Simulation summary

| formula | symmetry | case | functional | remark | result |
|---|---|---|---|---|---|
| tetragonal WO3 | P4/ncc | Lu substituting for W, 1 in 8 | WC | - | net μ_spin per cell 3 μ_B; maximum local spin moment 1.113 μ_B |
| Sc2MgGa | Fm-3m, #225 | - | GGA-PBEsol | - | atomic volume 19.7 Å³ per atom |
| Ti5TaAl6 | Cmmm | neutral Ti vacancy (next to 8 Al, 1 Ta and 3 Ti), 36-atom cell, from the pure elements | GGA-PBEsol | - | formation energy 2.23 eV |
| SrPd5Bi2 | Immm, #71 | - | r2SCAN meta-GGA | - | atomic volume 21.4 Å³ per atom |
| CrIrNi | - | (010)-oriented slab, thickness: approx. 8 Å, indexing: ordered cell | HSE06 hybrid DFT | - | WF 5.15 eV |
| TiTa2NbC4 | I-4m2 | (100) surface, 8.8 Å film | HSE12s | - | WF 3.47 eV |
| MgLa2Pt3Zn4 | P-4m2 | neutral Zn interstitial, 30-atom cell, from the pure elements | HSE06 hybrid DFT | doubtful: it includes the strain energy of another functional's geometry | formation energy 0.92 eV |
| Mg2AgGa8 | P4/mmm, #123 | neutral Ga-on-Mg antisite defect, supercell of 33 atoms | r2SCAN meta-GGA | - | density of electronic states g(E) within roughly 0.4 eV on either side of the Fermi level 0.350 states/eV per atom |
| Zr2AuAl2 | P4/mbm, #127 | Ag substituting for Au, sublattice concentration 1/8 | N12 | - | density of electronic states g(E) within roughly 0.4 eV on either side of the Fermi level 0.453 states/eV per atom |
| Hf2TiAl3 | P6_3/mmc, #194 | - | HLE17 | - | theoretical E_gap 0.00 eV |
| TaNbW6 | P4/mmm, #123 | - | HSE12s | - | density of electronic states g(E) within roughly 0.4 eV on either side of the Fermi level 0.344 states/eV per atom |
| Ti4RuAg | P4/mmm, #123 | (110) surface plane, film 4.2 angstroms in thickness | r2SCAN meta-GGA | - | WF 4.04 eV |